Calculated properties

| Crystal | Space group | System | Method | Result |
|---|---|---|---|---|
| Ga$_{3}$Ir$_{2}$Pd | P4/mmm, No. 123 | [100]–[001] shear strain: +4.5% | r²SCAN | lowest optical phonon at the zone centre (negative if imaginary) 35.88 cm⁻¹ |
| Ti2CuAg3 | P-6m2 | - | r²SCAN | lowest optical phonon at the zone centre (negative if imaginary) 36.12 cm⁻¹ |
| S$_{3}$Sc$_{2}$ | C2/m, No. 12 | - | r²SCAN | lowest optical phonon at the zone centre (negative if imaginary) 83.37 cm⁻¹ |
| GaAlPSb | P3m1 | - | PET-OMat-S (machine-learned potential) | lowest optical phonon at the zone centre (negative if imaginary) 61.93 cm⁻¹; mean lattice thermal conductivity at 300 K 20.75 W/(m K); lattice thermal conductivity across the c axis at 300 K 22.99 W/(m K); lattice thermal conductivity along the c axis at 300 K 16.27 W/(m K); mean lattice thermal conductivity at 300 K with a single isotope of each element 21.07 W/(m K) |
| Se$_{6}$Ti$_{2}$Zr | R-3, No. 148 | - | r2SCAN+D3(BJ) | lowest optical phonon at the zone centre (negative if imaginary) 73.40 cm⁻¹ |
| MoPdZr$_{2}$ | P4/mmm, No. 123 | in the Ta$_{2}$MoPd lattice | r²SCAN | lowest optical phonon at the zone centre (negative if imaginary) 113.1 cm⁻¹; resistivity from phonons at 300 K (in the basal plane) 20.92 μΩ cm; resistivity from phonons at 300 K (along c) 19.44 μΩ cm; electron-phonon coupling constant λ 0.486; electrons' mean free path at 300 K 7.915 nm |
| ordered Ba$_{0.5}$Sr$_{0.5}$Te | R-3m, No. 166 | -1.5% uniaxial deformation along [11-20] | GGA-PBEsol | lowest optical phonon at the zone centre (negative if imaginary) 79.99 cm⁻¹; mean electronic relative permittivity 6.303; long-wavelength refractive index (mean over directions) 2.511 |
| IrPtSn$_{4}$ | P4/mmm, No. 123 | - | GGA-PBEsol | lowest optical phonon at the zone centre (negative if imaginary) 86.40 cm⁻¹ |